| crystal | symmetry | system | method | remark | result |
|---|---|---|---|---|---|
| gas-phase reaction [AlI3]2 → 2 AlI3 | - | - | a collision-limit estimate on CCSD(T)//PBE0-D3(BJ) | not checked against measurements | upper limit of log10 k∞ (k∞ in s⁻¹) at 200 °C 7.6; upper limit of log10 k∞ (k∞ in s⁻¹) at 300 °C 9.7; upper limit of log10 k∞ (k∞ in s⁻¹) at 400 °C 11.1 |
| clean Si(001)-(2×1) surface with one C substituted just below the reaction site | - | reaction Si2H6(g) → Si2H5* + H* (dissociative adsorption) at the two atoms of one dimer (bare Si and bare Si), 2.36 nm² simulation cell | r2SCAN+rVV10 | this method missed its lab check on barriers | transition-state energy relative to the adsorbed state 0.18 eV; ETS − E(separated reactants) -0.41 eV; reverse barrier height Eb,rev 2.10 eV; ΔE‡_overall, largest rise from any state to a subsequent one 0.18 eV |
| SiBr3 adsorbate on the Si termination of hexagonal MoSi2(10-11) | - | - | optB88-vdW//rev-vdW-DF2 | the same calculation in rev-vdW-DF2 missed its lab check; the surface itself rearranges | formation energy taking HBr(g), SiH4(g) and H2(g) as reference states -3.29 eV |
| SrRuO3/t-BaTiO3 (P4mm)/SrRuO3 (001) junction with SrO-terminated electrodes at zero bias (short circuit) | - | 9 cation planes thick, ending in TiO2, cubic perovskite SrRuO3 strained to fit the film, abrupt single-domain model, polarity named as it started | spin-polarized r2SCAN+rVV10 on geometries relaxed without spin | the same calculation in HSE06 missed its lab check; the film is so thin that its interfaces distort its middle; the film lost most of its polarization as it relaxed | electron injection barrier at the electrode from which the polarization points away 0.69 eV; electron SBH at the interface on the head side of the polarization vector 0.61 eV; hole SBH at the interface on the tail side of the polarization vector 1.48 eV; EF − EV at the interface that the polarisation points towards 1.56 eV |
| amorphous indium gallium zinc oxide with an atomic ratio of In:Ga:Zn = 1:4:1 | - | O atom (of a hydroxyl; neighbours Ga at 1.94 Å (which has 5 O), In at 2.09 Å (5 O); H at 0.987 Å; 0.99 Å from the defect) at interstitial H (charge +1; as a hydroxyl; nearest metals Ga at 2.4 Å, Ga at 2.6 Å, In at 2.6 Å, Ga at 2.8 Å and Ga at 2.9 Å) | DFT (r2SCAN) | not checked against measurements; a learned potential made the glass; includes a lasting rearrangement of the glass; without the cell's charged background, about 0.2 eV higher per unit of positive charge; with the core hole its sign may differ | initial-state ΔBE(O 1s) vs. the O mean in the defect-free film 0.29 eV; change in the atom's initial-state O 1s binding energy on introducing the defect 0.37 eV |
| bare (110) face of GaAs | - | Cl atom (in ClMoO2; bonded to Mo) of the adsorbed product of the step MoO2Cl2 → MoO2Cl* + Cl*, adsorbed at a surface density of 0.74 × 10¹⁴ per cm² | r2SCAN ΔSCF on r2SCAN+rVV10 geometries | not checked against measurements; the product may have lower forms | initial-state contribution to the chlorine 2p3/2 chemical shift from chlorine bonded to molybdenum in MoO2Cl2 vapour 0.06 eV |
| amorphous indium gallium zinc oxide with an atomic ratio of In:Ga:Zn = 3:2:1 | - | O atom (bonded to 3 In and 1 Ga at 2.00 to 2.20 Å), sample 2, generated by quenching, no defect introduced | r2SCAN with semicore states | such values missed their lab check; a learned potential made the glass | ¹⁷O QCC (C_Q) 2.00 MHz |
| the product complex of the gas-phase ligand exchange TaF5 + AlH(CH3)2 → TaHF4 + Al(CH3)2F | - | singlet | ωB97M-V//ωB97X-D3(BJ) | not checked against measurements | H − H(separated reactants) at 298 K -157.8 kJ mol⁻¹ |
| germanium-I | - | substitutional N impurity adjacent to an interstitial O atom, at the measured lattice, charge -1, atom: N with 3 Ge at 1.90 to 1.95 Å, part of the defect | DFT (r2SCAN) | - | N Bader charge q (ground state) -1.41 e |
| (101) face of alpha-cristobalite SiO2 carrying 4.9 hydroxyls per square nanometre as single silanols | - | Cl atom (in Cl2HHfS; bonded to Hf; one of 2 alike) of the adsorbed product of the step O-HfCl3* + H2S → O-HfCl2(SH)* + HCl (earlier: HfCl4 binds at O-H and loses Cl as HCl), adsorbed at a surface density of 0.61 × 10¹⁴ per cm² | PBEsol ΔSCF on r2SCAN+rVV10 geometries | not checked against measurements; the product may have lower forms | chemical shift ΔEb of the chlorine 2p3/2 binding energy relative to chlorine bonded to hafnium in HfCl4 vapour -1.47 eV |
| [Ca(C2H4O7P2)(H2O)4]2- in aqueous media | - | distorted pentagonal bipyramidal, singlet, ligand bound by 3 phosphoryl O, protonated at alcohol O; ligand, in any protonation state: 1-hydroxyethane-1,1-diphosphonate | ωB97M-V/SMD//B3LYP-D4 with no outer waters | - | HOMO energy -8.637 eV; energy of the lowest unoccupied molecular orbital (which may be diffuse) 0.624 eV; solvation energy ΔE_solv in implicit solvent -1101.0 kJ mol⁻¹; molecular dipole moment referenced to the center of mass 28.92 D |
| Pb2ZrTiO6 (lead zirconate titanate 50/50) | R3m | interstitial Ta atom | DD-RSH-CAM | a lower state may be missing; the guest may have taken a host atom's site; spin-orbit coupling matters here, and is left out; less sure for a partly filled d or f shell; an unsure finite-size correction; this method missed its lab check | ε(5+/4+) − Ev 2.71 eV; Ec − ε(5+/4+) 1.68 eV |
| reaction Ni(CO)4* → Ni(CO)3* + CO* on Al/Ni-terminated NiAl(110) precovered with 3.2 CH3 per nm² | - | periodic surface cell of 0.94 square nanometres | optB88-vdW//rev-vdW-DF2 | the same calculation in rev-vdW-DF2 missed its lab check on clean surfaces' barriers; it may split as it lands | ETS − EIS, with the adsorbed reactant as initial state 0.06 eV |
| gaseous MoBr2(CO)3⁺ | - | doublet, cation of: dibromotricarbonylmolybdenum | r2SCAN-D4//ωB97X-D3(BJ) | - | Eel(quartet) − Eel(doublet) 0.40 eV |
| O-site F in amorphous In-Ga mixed oxide ([In]:[Ga] = 1:1) | - | on a threefold-coordinated O site with Ga (1.84, 1.84 Å) and In (2.18 Å) neighbors in the pristine host | HSE06 (relaxed in HSE06) | a learned potential made the glass; not checked against measurements; one site in one model | Ec − ε(+/-) -0.61 eV |
| step in which adsorbed Al(CH3)3Cl and adsorbed Ir(CO)3 react to give adsorbed Ir(CH3)(CO)3 and adsorbed Al(CH3)2Cl on Al/Ir-terminated IrAl(110) | - | - | harmonic transition-state theory on RPBE//rev-vdW-DF2 | only an estimate, as no saddle converged | log10 k_fwd (s⁻¹ per site, unit coverages) at 200 °C -3.5; log10 k_fwd (s⁻¹ per site, unit coverages) at 300 °C -0.9; log10 k_fwd (s⁻¹ per site, unit coverages) at 400 °C 0.9; log10 of the backward rate constant in site⁻¹ s⁻¹ at 300 °C and unit coverages -8.8 |